DFT results

Within HSE06, Zn5PbS5Se (No. 156) is found to have a calculated energy gap of 1.5 eV.

Al4CuAg2 (No. 160) was studied in HSE06, where its calculated energy gap equals 0.0 eV.

AuNi2La2 (No. 65) (ε_biax = -2.4% in the (001) plane) was studied in PBEsol, where its density of states within about 0.2 eV of the Fermi energy equals 0.760 states/eV per atom, its strain energy equals 9.558 meV atom⁻¹ and its average in-plane stress (tensile positive) equals -3.189 GPa.

Within r2SCAN, Ti3Sr2O8 (No. 12) is found to have a hole conductivity effective mass (directional harmonic mean) of 2.143 m_e and a median photon energy hν for optical transitions of 7.239 eV.

Within r2SCAN, HfZrCSi (R3m) is found to have a mass density of 8.125 g/cc, a mean distance to the closest neighbouring atom of 2.418 Å, a unit-cell edge length a of 3.324 Å, a c of 19.86 Å and a mean bond length between the Zr site and its 3 nearest neighbours of 2.327 Å.

CrCa2O3Br (No. 129) was studied in MGGAC (remark: not the ground state), where its calculated energy gap equals 2.2 eV.

Li2Sc2SiS6 (Cc) was studied in HSE06, where its E_f equals -1.5 eV per atom.

CsGeSbI6 (No. 163) was studied in evGW0@r2SCAN, where its calculated energy gap equals 3.8 eV.